First-principles data

Within DFT-LDA, a 2D form of Ge2SbBiSe5 (two layers, parallel, Se over Se) (remark: doubtful) is found to have an electron affinity of 5.0 eV. Within MS2, a 2D form of molybdenum disulfide (two layers, turned 180°, S over S) is found to have an electron affinity of 4.3 eV. A 2D form of tungsten diselenide (two layers, turned 180°, Se over a hollow) was studied in HSE06@PBE, where its electron affinity equals 3.3 eV. A 2D form of SnSiCS (two layers, turned 180°, Sn over Sn) was studied in DFT (PBEsol) (remark: doubtful), where its electron affinity equals 3.8 eV. Within PBEsol+D3(BJ), a 2D form of gallium selenide (two layers, turned 180°, Se over a hollow) is found to have an electron affinity of 4.1 eV. Within PBE+D3, a 2D form of BiSbSeTe2 (two layers, turned 180°, Te over Te) (remark: doubtful) is found to have an electron affinity of 5.4 eV. Within DFT (PBE), a 2D form of PtSSe (two layers, turned 180°, S over Pt) (remark: doubtful) is found to have an electron affinity of 4.1 eV. A 2D form of GeBiSbS4 was studied in HSE03 (remark: doubtful), where its electron affinity equals 6.1 eV. Within r²SCAN+D3(BJ), a sheet of PbI2 (two layers, parallel, I over Pb) is found to have an electron affinity of 3.7 eV. Within hybrid DFT (HSE06), a 2D form of ordered InSe0.5S0.5 (two layers, parallel, Se over S) (remark: doubtful) is found to have an electron affinity of 4.5 eV. A 2D form of molybdenum diselenide (two layers, turned 180°, Se over Mo) was studied in DFT-LDA, where its electron affinity equals 4.2 eV. Within rev-vdW-DF2, a sheet of SnSe2 (two layers, turned 180°, Se over Se) is found to have an electron affinity of 5.6 eV.